Calculations on CoRhS4 (P21/c) with DFT (r2SCAN) yield a plasma frequency ω$_p$ of 1.92 eV, a v$_F$,rms of 3.04 ×10⁵ m/s, a ρλ of 49.5 ×10⁻¹⁶ Ω m², a minimum unscreened plasma frequency of 1.88 eV, a maximum plasma energy ħω_p of 1.99 eV and a ρλ along the most favorable axis of 42.2 ×10⁻¹⁶ Ω m².

Calculations on CuBaAs (P6$_3$/mmc) with HSE06 + spin-orbit coupling yield a hole effective mass along the heaviest direction of 0.77 m₀, an effective hole mass for density of states calculations of 0.23 m₀ and an effective density of states in the valence band at room temperature of 2.7e+18 per cm³.

With DFT (r2SCAN), we obtain for epsilon-zirconium dihydride (I4/mmm) a (ρλ)_max (worst transport axis) of 19.8 ×10⁻¹⁶ Ω m².

Calculations on CaLa2MgN (P4/mmm) with r2SCAN+rVV10 yield a spectral extent of optical hyperbolicity of 0.00 eV and a mean imaginary dielectric constant ε₂ due to interband transitions at wavelengths of 800 to 2500 nm of 20.

Calculations on Ga$_3$Zn$_2$Sc$_3$ (Cmcm) with DFT (r2SCAN) yield an elastic tensor component C$_{11}$ of 169 GPa, an elastic tensor component C$_{12}$ of 62.0 GPa, an elastic tensor component C$_{13}$ of 47.7 GPa, an elastic tensor component C$_{22}$ of 148 GPa, an elastic tensor component C$_{23}$ of 53.2 GPa and an elastic tensor component C$_{33}$ of 168 GPa.

With DFT (r2SCAN), we obtain for GaMg$_5$Ca$_6$ (Immm) an elastic tensor component C$_{44}$ of 31.5 GPa, an elastic tensor component C$_{55}$ of 8.0 GPa and an elastic tensor component C$_{66}$ of 30.7 GPa.

Calculations on RhBa$_4$O (Cmcm) with DFT (r2SCAN) yield a density of states at the Fermi level of 0.50 per eV per atom.

Calculations on GaMnCoO$_4$ (P4$_1$22) with r2SCAN+U yield a m$_e$* of 1.30 m₀.

With DFT (r2SCAN), we obtain for SnPdSrGe$_2$ (I4mm) a formation energy of -0.5 eV per atom.

With DFT (r2SCAN), we obtain for SnAu$_2$Er$_2$ (P4$_2$/mnm) a Re ε$_r$ at 633 nm wavelength of 0.68 and an imaginary part of the dielectric function at 633 nm of 23.

Calculations on La6Ge2SeS3 (C2/m) with r2SCAN+rVV10 yield a (ρλ)_max (worst transport axis) of 29.0 ×10⁻¹⁶ Ω m².

Calculations on Ba3MgTa2O9 (P-3m1) with DFT (r2SCAN) yield a calculated bandgap of 3.9 eV.

With DFT (r2SCAN), we obtain for Hf$_4$ON (P2$_1$/c) a shear modulus G of 117 GPa, an E of 291 GPa, a Poisson's ratio σ of 0.24, a D$_{calc}$ of 13.5 g/cm³, a bulk modulus of elasticity of 187 GPa and an A$_U$ of 0.12.

With DFT (r2SCAN), we obtain for InAu$_3$Ag$_2$ (Cmmm) a density of states at the Fermi level of 0.30 per eV per atom.

With r2SCAN+rVV10, we obtain for Rb4Sm3PuS8 (R-3m) a separation of the two highest valence bands in the VBM spin channel of 0.08 eV and an energy separation between the spin-up and spin-down valence-band maxima of 1.43 eV.

With r2SCAN+rVV10, we obtain for GeAsTe$_2$ (Pmmm) a volume-specific absorption cross-section σ$_{abs}$/V of a small sphere in H₂O (400–700 nm) of 5.6 μm²/μm³ and a volume-specific absorption cross-section σ$_{abs}$/V of a small sphere in H₂O (700–1350 nm) of 1.4 μm²/μm³.

Calculations on ordered LaRh$_2$In$_{0.5}$Ga$_{1.5}$ (P$\bar{4}$m2) with DFT (r2SCAN) yield a volume-specific absorption cross-section σ$_{abs}$/V of a small sphere in H₂O (400–700 nm) of 17 μm²/μm³ and a volume-specific absorption cross-section σ$_{abs}$/V of a small sphere in H₂O (700–1350 nm) of 5.2 μm²/μm³.

Calculations on Cr$_2$PdAg$_2$S$_6$ (C2/m) with DFT (r2SCAN) yield a Pugh's ratio B/G of 2.88, a longitudinal sound velocity v$_L$ of 3.77 km s⁻¹, a v$_t$ of 1.84 km s⁻¹, an average speed of sound of 2.06 km s⁻¹, a Debye characteristic temperature of 225 K and a minimum lattice thermal conductivity κ$_{min}$ of 0.55 W m-1 K-1.

With DFT (r2SCAN), we obtain for Mo$_3$KCsO$_{10}$ (P$\bar{1}$) an electron effective mass for density of states calculations of 14 m₀, an effective conduction band density of states (300 K) of 1.4e+21 per cm³, an energy separation between the two lowest conduction bands of 0.00 eV, an effective mass (holes) of 17 m₀, an effective hole mass for density of states calculations of 13 m₀ and an effective density of states in the valence band at room temperature of 1.2e+21 per cm³.

Calculations on NiSe$_2$O$_6$ (P2$_1$/c) with r2SCAN + spin-orbit coupling yield a VB spin splitting of 0.00 meV, an α (VB spin splitting) of 0.00 eV Å, a spin-orbit-induced spin splitting in the conduction band of 0.00 meV and a linear spin-splitting coefficient of the conduction band of 0.00 eV Å.

Calculations on HgSrBaAs$_2$ (Cmc2$_1$) with r2SCAN+rVV10 yield a m$_e$* of 0.15 m₀.

Calculations on Ni$_2$NaO$_4$ (Pc) with r2SCAN+U yield a total magnetic moment per atom of 0.0 μB per atom.

Calculations on ErBi₂O₄I (P4/mmm) with DFT (r2SCAN) yield an O quadrupolar coupling constant C$_Q$ (absolute value) of 3.91 MHz, a highest pure quadrupole resonance frequency of oxygen of 1.07 MHz, an electric field gradient V$_{zz}$ at I of 15.3 ×10²¹ V/m², an EFG asymmetry parameter η at the I site of 0.00, an I quadrupolar coupling constant C$_Q$ (absolute value) of 254 MHz and a highest pure quadrupole resonance frequency of iodine of 76.2 MHz.

Calculations on Cs$_2$Np$_2$PO$_4$F$_7$ (P2$_1$/c) with r2SCAN+U yield a μ$_{0M}$ of 0.27 T.